First-principles data

Task: estimate the ωB97M-V/SMD//B3LYP-D4 result for the second activated complex formed as HF splits the gallium–nitrogen bond of GaF2(H2O)-NHGa(OH)2(H2O) (a cluster mimicking GaN) in aqueous solution (3 further explicit waters, etchant at 1 mol/L, a path on which the metal first binds the new group; at this point: Ga-N breaks and H transfer).
Answer: WBI(Ga–N_leaving) 0.13, intrinsic atomic orbital partial charge on the central gallium atom 1.42 e and charge of the departing N atom in the intrinsic atomic orbital basis -0.99 e

Task: estimate the r2SCAN+rVV10 result for the reaction H2S(g) → SH* + H* (dissociative adsorption; SH goes to the In atom and H to the P atom) at two bonded surface atoms (bare In and bare P) on clean InP(111)A-(2×2) surface (1.80 nm² cell) (remark: not checked against measurements).
Answer: binding energy before reaction (negative if bound) -0.45 eV and reaction energy ΔE, separated reactants → product -1.02 eV

Task: estimate the RPBE//rev-vdW-DF2 result for the reaction Al(Me-amd)(C2H5)* → Al(Me-amd)* + C2H5* on Al/Cu-terminated η2-CuAl(001) (axes b < c < a) (Me-amd: N,N'-dimethylacetamidinate) (remark: this method puts whole depositions too far uphill).
Answer: reaction energy for separately adsorbed reactants and products 0.81 eV

Q: What does r2SCAN+rVV10 give for one Ne atom in amorphous-phase TiSi2O6 (at one cell's bottleneck, in a ring of 3 Ti, 4 Si and 7 O atoms, centred 2.04 Å from the nearest atom of the undisturbed glass, closest contact Ne to O 2.32 Å) (remark: a learned potential made the glass)?
A: The site-to-site jump distance across the barrier is 4.9 Å, the largest net atomic displacement in the glass network on barrier crossing is 0.0 Å, the single-jump Ea from the less stable side (coarser settings) is 0.51 eV and the hopping barrier for that one jump from its deeper minimum, using coarser settings is 0.52 eV.

Task: estimate the PBEsol result for the band of the rock of CH3 bonded to N (the 2nd highest in wavenumber of 3 such; one mode per cell) at the reacting site before the step O-H* + (O)2Hf(C5H5)(NMe2)* → (O)3Hf(C5H5)* + HNMe2 (earlier: HfCp(NMe2)3 binds at O-H and loses NMe2 as HNMe2, then the grafted group loses NMe2 as HNMe2 to another O-H) on amorphous SiO2 with 4.1 OH per nm² (1.5 nm² cell) (remark: not checked against measurements; one small patch, and a learned potential made the glass).
Answer: out-of-plane IR intensity per cell 0.9 km/mol

Q: What does rev-vdW-DF2 give for N2 adsorbed on Al/Ru-terminated RuAl(110)?
A: The ΔZPE_ads is 0.06 eV, the sum of net atomic Bader charges over the adsorbate is -0.27 e, the work function change upon adsorption at one adsorbate per 1.01 nm² is 0.18 eV and the harmonic ν_max of the adsorbate is 2129 cm-1.

Q: What does r2SCAN+rVV10 give for a surface Cu atom (bonded to 8 Cu, and to Cl and W of the adsorbate; 0.1 Å above the adsorbate-free surface's top heavy atom; one of 2 alike) beside the adsorbed product of the step WCl5 → WCl4* + Cl* on bare Cu(100) slab (coverage 0.99 per nm²) (remark: may be in another magnetic state; the product may have lower forms)?
A: The Cu-Cu bond length (min) is 2.51 Å, the longest Cu–Cu bond length is 2.59 Å, the length of the Cu-Cl bond to the adsorbed species is 2.33 Å and the length of the Cu-W bond to the adsorbed species is 3.09 Å.

Q: What does rev-vdW-DF2//r2SCAN+rVV10 give for the ligand transfer F* + SiCl4 → Cl* + SiFCl3, which hands Cl to a top Al atom (originally bonded to 5 F; already with 1 Cl in place of as many F) on α-AlF3(01-12), five-coordinated site (1.92 nm² cell) (remark: r2SCAN+rVV10 missed its lab check on barriers; other bonds change too; the barrier may be largely the molecule's release from another site)?
A: The barrier height measured from the adsorbed state is 0.62 eV, the ETS relative to the separated reactants is 0.10 eV and the reverse activation energy from the adsorbed products is 0.11 eV.

Q: What does rev-vdW-DF2 give for an ordered monolayer of the carboxylic acid C3H6O2 (R-COOH → RCOO* + ½ H2, R = ethyl) on unmodified NiAl (110) surface (4.33 molecules per nm², 1 per cell) (remark: not checked against measurements)?
A: The reaction energy per molecule relative to the uncoated surface and gas-phase molecules (negative = favorable) is -1.63 eV, the grafting energy per unit area from the vapour onto the ungrafted surface (negative = favourable) is -7.1 eV/nm² and the φ (uncoated substrate) is 4.96 eV.

Task: estimate the DD-r2SCAN result for sulfur substituting for nitrogen adjacent to calcium substituting for aluminum in AlN (in its lowest form at each charge) (remark: not checked against measurements).
Answer: lowest principal value of the force dipole tensor at defect charge q = +1, Fermi level at the top of the valence band (positive when it dilates the crystal) 32.1 eV, intermediate principal value of the elastic dipole tensor (positive = expansive) for charge state +1, Fermi level at the VBM 32.2 eV and largest eigenvalue of the defect force-dipole tensor at charge +1, with the Fermi level at the valence band edge (positive when the defect expands the lattice) 33.4 eV

Q: What does binary-encounter-Bethe (BEB) theory on G0W0 levels//ωB97X-D3(BJ) give for gaseous Hf(NMe2)4 (name: tetrakis(dimethylamido)hafnium (TDMAH)) (remark: not checked against measurements)?
A: The electron-impact total ionization cross section (TICS) at 8 eV is 0.0735 Å², the electron-impact total ionization cross section (TICS) at 10 eV is 1.50 Å², the electron-impact total ionization cross section (TICS) at 12 eV is 3.33 Å², the electron-impact total ionization cross section (TICS) at 15 eV is 7.26 Å², the electron-impact total ionization cross section (TICS) at 20 eV is 16.3 Å² and the electron-impact total ionization cross section (TICS) at 30 eV is 28.9 Å².

Q: What does ωB97M-V/SMD//B3LYP-D4 give for the second transition state in the aqueous cleavage of the In-O bond of In(OH)2(H2O)-OIn(OH)2(H2O) (a cluster model of In2O3) by two HF (3 further explicit waters, etchant at 1 mol/L, its parts already together, a path on which the metal first binds the new group; at this point: In-F forms)?
A: The WBI(In–O_leaving) is 0.43, the intrinsic atomic orbital partial charge on the central indium atom is 1.61 e, the charge of the departing O atom in the intrinsic atomic orbital basis is -0.89 e and the bond order (Wiberg) of the nascent In–F bond is 0.07.

Task: estimate the LAK with a full core hole on r2SCAN geometries result for an O atom (neighbours Ga at 1.86 Å (which has 4 O), Ga at 1.87 Å (4 O), Ga at 1.91 Å (4 O)) in amorphous Ga-Zn oxide (Ga:Zn = 2:1) (defect-free, quenched sample 7, 1 eV broadening, energy scale calibrated to ZnO's measured peak) (remark: not checked against measurements; a learned potential made the glass).
Answer: oxygen K-edge photoabsorption cross section at peak 1 of 2 1.26 Mb and X-ray absorption cross-section σ at the 2nd of 2 O K-edge peaks 0.54 Mb

Task: estimate the BEEF-vdW on rev-vdW-DF2 geometries result for an ordered monolayer of the carboxylic acid C11H5F17O2 (R-COOH → RCOO* + ½ H2, R = 1H,1H,2H,2H-perfluorodecyl) on adsorbate-free Ti(0001) surface (3.37 molecules per nm², 1 per cell) (remark: this kind of calculation missed its lab check; r2SCAN+rVV10's magnetism here may be an artefact; such changes were mostly too negative; a carboxylate has bent over, and binds through its carbon too; without spin, though the layer may be magnetic).
Answer: work function shift relative to the uncoated surface 0.44 eV

Q: What does PBEsol give for randomly distributed substitutional Cu on Co sites in CoSi2 (Fm-3m) (12.1 per 100 lattice sites, or 36% of the Co sites)?
A: The minimum interatomic distance r_min for Cu-Cu pairs is 3.77 Å, the minimum Cu–Co nearest-neighbor distance is 3.75 Å, the minimum Cu–Si nearest-neighbor distance is 2.32 Å, the minimum interatomic distance r_min for Co-Co pairs is 3.77 Å, the minimum Co–Si nearest-neighbor distance is 2.24 Å and the minimum interatomic distance r_min for Si-Si pairs is 2.56 Å.

Q: What does r2SCAN on r2SCAN+rVV10 geometries give for reacted SiH3(NMe2) (split into C2H7NSi (on Ir and O), H (on Ir) and OH (with O from the slab, with no bond to the surface)) on p(2×2)-O/Ir(111) (0.25 ML, fcc hollow) (coverage 0.98 per nm²) (remark: other products may be lower)?
A: The work function with the adsorbate present is 5.05 eV.

Task: estimate the r2SCAN on r2SCAN+rVV10 geometries result for a C atom (bonded to 2 H, N and C; one of 2 alike) of intact adsorbed HNEt2 on Ru(0001)-(2×2) with 0.25 ML of O in hcp sites (coverage 0.99 per nm²).
Answer: Q_Bader of C (ground state) 0.33 e, Bader charge of C with the core hole (hole charge included) -0.78 e and Bader electrons gained by the adsorbate upon core-hole creation (overestimates the charge transfer) 0.32

Q: What does rev-vdW-DF2 give for a bilayer of H-MoSTe (S-Mo-Te from the bottom) on H-MoSTe (Te-Mo-S from the bottom) in AbA BaB stacking (sites lettered from the bottom, anions in capitals) (remark: not checked against measurements)?
A: The interlayer C-mode frequency (rigid-layer approximation) is 15.0 cm-1 and the ω_LBM (rigid layers) is 32.5 cm-1.

Task: estimate the HSE06 ΔSCF on r2SCAN+rVV10 geometries result for a C atom (bonded to 3 H and Al; one of 2 alike) of intact adsorbed AlMe2(OiPr) on clean anatase TiO2(101) (coverage 0.86 per nm²) (remark: not checked against measurements).
Answer: C 1s binding energy shift relative to C bonded to 3 H and Al in gas-phase AlMe2(OiPr) -1.13 eV

Task: estimate the ωB97M-V//ωB97X-D3(BJ) result for the bimolecular gas-phase abstraction step SiH3 + CrO2Cl2 → SiH3Cl + CrO2Cl.
Answer: Eckart-barrier tunneling enhancement factor at the highest saddle point at 100 °C 1, Eckart-barrier tunneling enhancement factor at the highest saddle point at 200 °C 1, Eckart-barrier tunneling enhancement factor at the highest saddle point at 300 °C 1 and Eckart-barrier tunneling enhancement factor at the highest saddle point at 400 °C 1

Q: What does HSE06 give for interstitial As in HfSiO4 (I41/amd) (remark: a lower state may be missing; a charge may not be stable; the carriers may be the host's own; the host's gap may be too narrow; this method missed its lab check)?
A: The (3−/5−) defect level above the top of the valence band is 7.21 eV and the (3−/5−) defect level below the bottom of the conduction band is 0.03 eV.

Q: What does LAK on r2SCAN geometries give for an O atom (bonded to 2 Ga and 1 Zn; 3.55 Å from the defect) at an O vacancy holding two H (charge +2; as one H on metal and a hydroxyl; the missing O was bonded to 3 Ga; nearest metals Ga at 1.9 Å, Ga at 2.0 Å, Ga at 2.1 Å, Zn at 3.0 Å and Ga at 3.1 Å) in a-GaZnO (Ga:Zn = 5:1) (remark: such values missed their lab check; a learned potential made the glass; the sign means little, as η is near 1)?
A: The C_Q (e²qQ/h) of ¹⁷O is 4.31 MHz.

Task: estimate the transition-state theory on r2SCAN+rVV10 result for a single Ir adatom on Ag(110) (remark: this method missed its lab check on barriers; the adatom is metastable, as it's lower once it enters or rearranges the surface; functionals disagree on its spin; the prefactor is assumed, and may be tenfold off).
Answer: surface exchange rate per path for the adatom at 25 °C 6.5e+08 s⁻¹, surface exchange rate per path for the adatom at 100 °C 3.6e+09 s⁻¹, surface exchange rate per path for the adatom at 250 °C 2.6e+10 s⁻¹ and surface exchange rate per path for the adatom at 400 °C 7.6e+10 s⁻¹

Q: What does r2SCAN give for an extra O atom in amorphous ZrB2 (mean over cells, without zero-point energy) (remark: not checked against measurements; a most stable site has a host atom moved to another place, and a lower one may have been missed; a cell of the glass isn't fully settled; a learned potential made the glass)?
A: The absorption energy per atom at the most stable site relative to triplet-state O2 gas is -4.21 eV.

Q: What does r2SCAN give for tungsten substituting for hafnium adjacent to aluminum substituting for zirconium in ordered Hf0.5Zr0.5O2 (Pc) (an ordered alloy, in its lowest form at each charge) (remark: its two charges lie on unlike sites or axes; not checked against measurements)?
A: The acceptor ionization energy (0/−) is 3.09 eV, the pressure derivative of the (0/-1) level position above the valence-band maximum is 22 meV/GPa and the shift per unit pressure of the (0/-1) trap depth measured from the conduction band edge, EC − ET is -9 meV/GPa.

Task: estimate the optB88-vdW on rev-vdW-DF2 geometries result for an ordered monolayer of the amine C12H27N (R-NH2 → RNH2*, R = dodecyl) on bare tetragonal SrTiO3(001), SrO-ended (4.95 molecules per nm², 3 per cell) (remark: not checked against measurements).
Answer: reaction energy per molecule relative to the uncoated surface and gas-phase molecules (negative = favorable) -2.14 eV

Task: estimate the DD-PBE0 on HSE06 geometries result for hafnium substituting for yttrium adjacent to germanium substituting for yttrium in cubic Y2O3 (Ia-3) (charge -1, spin 1/2, on the Y site with 6 O at a mean 2.28 Å and the Y site with 6 O at a mean 2.28 Å, about C1 symmetry, nucleus: O with 3 Y at 2.14 to 2.21 Å, 3.39 Å from the atom with the most spin).
Answer: ¹⁷O isotropic hyperfine coupling constant -12.0 MHz, anisotropic part b of the ¹⁷O hyperfine interaction (A∥ = a_iso + 2b) -2.04 MHz and net unpaired spin inside the atomic Voronoi polyhedron 0.026 electrons

Task: estimate the rev-vdW-DF2 result for the band of the wag of NH2 bonded to N (one mode per cell) at the reacting site after the step N-MoF5* + N2H4 → N-MoF4(NHNH2)* + HF (earlier: MoF6 binds at N-H and loses F as HF; one surface proton had also moved) on (0001)-oriented β-Si3N4 with 6.0 NH2 and 6.0 NH surface species per nm² (1.5 nm² cell) (remark: not checked against measurements; the product may have lower forms).
Answer: out-of-plane IR intensity per cell 130 km/mol

Task: estimate the HSE06 on r2SCAN geometries result for a Ga atom (with a share of the trapped electrons; neighbours O at 1.90, 1.97 and 1.97 Å; nearest metal In at 3.06 Å; 1.5 Å from the defect) at an O vacancy (charge 0; the missing O was bonded to 2 In and 1 Ga; nearest metals Ga at 1.5 Å, In at 1.9 Å, In at 2.4 Å, In at 3.2 Å and Ga at 3.3 Å) in a-InGaO (In:Ga = 2:1) (remark: such values missed their lab check; a learned potential made the glass).
Answer: ⁷¹Ga quadrupolar coupling constant C_Q 27.7 MHz and quadrupole asymmetry parameter η 0.08

Task: estimate the optB88-vdW//rev-vdW-DF2 result for the reaction CoH(PF3)4* → Co(PF3)4* + H* on Co/Si-terminated CoSi(100) precovered with 20.5 Co per nm² (1.56 nm² cell) (remark: the same calculation in rev-vdW-DF2 missed its lab check on clean surfaces' barriers; it may split as it lands).
Answer: activation energy from the adsorbed reactant 0.26 eV

Task: estimate the optB88-vdW on rev-vdW-DF2 geometries result for an ordered monolayer of the alcohol C18H38O (R-OH → RO* + H*, R = octadecyl, H* on a surface anion) on unmodified ZrO2(001) in the monoclinic phase (3.73 molecules per nm², 1 per cell) (remark: not checked against measurements; the surface may rebuild to a lower form).
Answer: reaction energy per molecule relative to the uncoated surface and gas-phase molecules (negative = favorable) -4.05 eV

Task: estimate the HISS result for an As dangling bond (backed by one As, one Ga and one In) with added O near the interface of Al2O3 on As-terminated In0.5Ga0.5As(001) (0.9 Å into the In0.5Ga0.5As from interface 1, the upper As-terminated (001) face of In0.5Ga0.5As against Al2O3) (remark: one site in one model; a metastable level in HSE06; a lower structure may be missing; the passivant doesn't stay bonded at the defect; the defect moves or rebonds away from this site; the same calculation in HSE06 missed its lab check).
Answer: energy of the -2/-3 transition level relative to the valence-band edge of In0.5Ga0.5As 0.59 eV